trigonal Tl2Rh3Sc (space group P-3m1) | r²SCAN | atomic volume: 17.1 Å³ per atom
monoclinic Fe3PbTe3 (space group P21/m) | r²SCAN | atomic volume: 23.3 Å³ per atom
trigonal Pt2PdS6 (space group P-31m) | r2SCAN+rVV10 | atomic volume: 18.5 Å³ per atom
triclinic NiK2IO6 (space group P1) | r2SCAN+U | atomic volume: 14.3 Å³ per atom
monoclinic Ru2Gd5O12 (space group C2/m) | r²SCAN | atomic volume: 13.6 Å³ per atom
monoclinic ordered ZrI1.5Br0.5 (space group P21/m) | r2SCAN+rVV10 | atomic volume: 30.6 Å³ per atom
tetragonal MnRbCs2F6 (space group P4/mnc) | PBE | atomic volume: 20.7 Å³ per atom
Mg2NbNi3As3 (space group P3m1) | r²SCAN | atomic volume: 15.7 Å³ per atom